Simulation summary

Crystal & Space group & Method & Result \\
\hline
hexagonal diamond Si & P63/mmc & DFT (PBEsol) & frequency of the lowest Γ-point optical mode (negative values denote imaginary frequencies) 93.18 cm⁻¹ \\
NbScSr$_2$O$_6$ & R-3, no. 148 & r2SCAN+D3(BJ)-ATM & static k value 47.2 \\